At the LAK on r2SCAN geometries level, InGaZnO4 (R3m) with Ta on 6.25% of the Ga sites (7.7×10²⁰ cm⁻³) (crystal with Ga and Zn in separate layers, periodic array of neutral dopants, at the undoped r2SCAN lattice, no spin-orbit coupling) (remark: not checked against measurements) shows an energy shift of the top of the valence band on doping, with the cores of the host atoms lined up of -0.040 eV, a Bloch spectral weight of the VB edge of 91 %, a Ta contribution to the valence band maximum of 0.1 %, a doping-induced conduction band edge shift (aligned at the host cores) of -0.009 eV, a remaining spectral weight at the bottom of the conduction band of 99 % and an atom-projected weight of Ta at the conduction band edge E$_C$ of 0.7 %.
At the r2SCAN with semicore states level, an O atom (bonded to 1 In, 1 Ga and 1 Zn at 1.87 to 2.04 Å) in amorphous mixed oxide of indium, gallium and zinc in the atomic proportions 4:2:3 (sample 6, generated by quenching, no defect introduced) (remark: such values missed their lab check; a learned potential made the glass) shows a ¹⁷O quadrupole coupling constant (C_Q) of 5.03 MHz.
At the HSE06 level, substitutional Mn on the In site (Mn$_{In}$) in cubic In$_2$O$_3$ (charge 0, spin 2, on the In site with 6 O at a mean 2.19 Å, about C2 symmetry, nucleus: In with 6 O at 2.10 to 2.23 Å, 3.87 Å from the atom with the most spin, mean of 2 alike) (remark: the isotropic part lacks core polarization) shows a smallest-magnitude principal value of the ¹¹⁵In hyperfine tensor of 4.48 MHz, an intermediate-magnitude principal value of the ¹¹⁵In hyperfine tensor of 4.87 MHz and a ¹¹⁵In HFC tensor principal value of greatest magnitude of 5.85 MHz.
According to r2SCAN+rVV10, a free-standing HfO$_2$ slab (parent phase: polar orthorhombic Pca21, orientation: (111), cation layers: 5) (c-axis polarization, 3 H$_2$O added to each side of the slab, in-plane cell area 45 Å²) (remark: not checked against measurements) has a ⟨d$_{bond}$⟩ in cation layer 1 from the P+ face of 2.111 Å, a ⟨d$_{bond}$⟩ in cation layer 2 from the P+ face of 2.117 Å, a ⟨d$_{bond}$⟩ in cation layer 3 from the P+ face of 2.121 Å, a ⟨d$_{bond}$⟩ in cation layer 4 from the P+ face of 2.120 Å and a ⟨d$_{bond}$⟩ in cation layer 5 from the P+ face of 2.125 Å.